{"compound": "W-doped MgZnO₂ (Pmc2₁), 6.25% W_Mg, 1.3×10²¹ cm⁻³", "system": "ordered (non-random) alloy, ordered array of neutral dopants, undoped-host r2SCAN cell, site point group Cs, SOC off", "method": "HSE06 on r2SCAN geometries", "remark": "not checked against measurements; another form is close in energy, and other methods may prefer it", "first moment of the majority-spin W d-derived conduction-band level, measured from the VBM [eV]": 6.02, "E_min(W d, majority spin, CB) − E_VBM [eV]": 5.85, "majority-spin W d band top in the conduction band, referenced to the valence band maximum [eV]": 6.22, "occupation of the majority-spin W d level in the conduction band [%]": 0.0, "W site-projected fraction of the majority-channel W d-like CB states [%]": 58}